First-principles data

At the DD-PBE0 level, rhombohedral InAl₃P₃As in R3m shows a calculated largest gap near EF of 1.903 eV and a calculated HOMO-LUMO energy gap ΔEHL of 1.903 eV.
At the HSE06 level, the (100) surface of CaTi2Ir2 in I4/mmm (6.3 Å film) shows an electron work function of 3.76 eV.
At the PBEsol level, an In atom occupying a Si lattice site in monoclinic Li₄Ca₂MgSi₂N₆ in C2/m (1 of 4 replaced) (remark: doubtful: the moment doesn't fit the electron count, so bands are partly filled on this k-mesh) shows a calculated largest gap near EF of 2.977 eV and a calculated HOMO-LUMO energy gap ΔEHL of 0.000 eV.
At the LDA level, a neutral Cs vacancy in Cs2NaYCl6 in Fm-3m (30-atom cell, from the pure elements) (remark: doubtful: it includes the strain energy of another functional's geometry) shows an E_f of 6.01 eV.
At the PBE0-1/3 level, InAl4BAs6 in P3m1 (remark: doubtful) shows a calculated largest gap near EF of 1.447 eV.
At the r2SCAN+D3(BJ)-ATM level, the (010) surface of Ti3C2O in C2/m (4.5 Å film) shows a density of states within about 0.2 eV of the Fermi energy of 0.305 states/eV per atom.
At the r2SCAN level, orthorhombic HgZnS₂(010) in Pmc2₁ (20.7 Å slab) shows a conduction band minimum below the vacuum level of 4.70 eV.
At the rev-vdW-DF2 level, a neutral F interstitial in Nb2AsP in Pc (32-atom cell) shows a calculated HOMO-LUMO energy gap ΔEHL of 0.000 eV.
At the LDA level, a Ni atom occupying an Ir lattice site in cubic TiIrPdCu in F4̄3m (1 of 8 replaced) shows a density of states within about 0.4 eV of the Fermi energy of 0.453 states/eV per atom.
According to PBEsol, the (110) surface of Pd2Cu2Sn in C2/m (10.1 Å film) has an electron work function of 4.49 eV.
According to MACE-MPA-0 (machine-learned potential), monoclinic Ir₅RhCo₈ in C2 has a bulk modulus of 261 GPa.
According to PBEsol, trigonal PdPtGe(112̄0) in P3m1 (8.1 Å slab) (remark: doubtful) has a density of states within about 0.2 eV of the Fermi energy of 0.539 states/eV per atom.
At the PBEsol level, monoclinic Ti₄CN₃ in P2/c shows an elastic-constant Debye temperature TD of 958.8 K.
According to r2SCAN+rVV10, an In atom occupying a Pb lattice site in trigonal Pb₂Bi₂Se₅ in P3̄m1 (1 of 8 replaced) has an a-axis length of 4.222 Å, a unit-cell edge length c of 16.79 Å, a mean dopant-site bond length (CN = 6) of 2.934 Å and a ΔV_atom/V_atom of -0.745 %.
According to r2SCANh, a neutral La-site vacancy (site 2 of 2) in tetragonal La₂GeMoO₈ in I4̄ (periodic cell with 24 atoms) has a calculated largest gap near EF of 2.236 eV, a calculated HOMO-LUMO energy gap ΔEHL of 0.359 eV, a total spin moment per cell of 3 Bohr magnetons and a maximum site-projected spin moment of 0.649 Bohr magnetons.
According to HSE06, trigonal VSnS₂Se₂ in P3̄m1 has a maximum site-projected spin moment of 1.387 Bohr magnetons.